Calculated properties

Compound	Space group	Theory	Energy of formation [eV per atom]
CrPt12Al3 intermetallic	P4/mmm	r²SCAN	-0.6
Ba2FeMoO6	Immm	r2SCAN+U	-2.5
TiTaMo6 intermetallic	P4/mmm	r²SCAN	-0.1
K4Y3ScO8 (potassium yttrium scandium oxide)	R-3m	r²SCAN	-3.0
BaTa2As2	I4/mmm	r²SCAN	-0.8
Na5InGe2 (sodium indium germanide)	P2_1/m	r²SCAN	-0.2
CsK3Au2H6	P-3m1	r²SCAN	-0.2
La4S2Br3	P-3m1	r2SCAN+rVV10	-2.2
NiP2TeO9	Pnma	r2SCAN+U	-1.8
Ce3Ru4Ge13 (cerium ruthenium germanide)	P4_2mc	r²SCAN	-0.4
ScMgBi2 intermetallic	R3m	r2SCAN+rVV10	-0.4
Ni4PtAl intermetallic	C2/m	r²SCAN	-0.3